Calculated properties

compound; space group; functional; result
PdTcF6 (palladium technetium fluoride); #148; r2SCAN shifted to the HSE06 gap; "ordinary refractive index at 589 nm 1.88; nc(589 nm) 1.95"
Sr3V2S8 (strontium vanadium sulfide); #166; r2SCAN shifted to the HSE06 gap; "ordinary refractive index at 589 nm 3.60; nc(589 nm) 3.06"
huntite-type HoAl3(BO3)4; -; r2SCAN shifted to the HSE06 gap; "ordinary refractive index at 589 nm 1.75; nc(589 nm) 1.69"
AuTeI; #14; r2SCAN+rVV10 shifted to the HSE06 gap; "index of refraction at 589 nm for light polarized 32° from the c-axis 4.18; refractive index nb at 589 nm 4.47; 589 nm refractive index along an indicatrix axis inclined at 16° to a 4.98"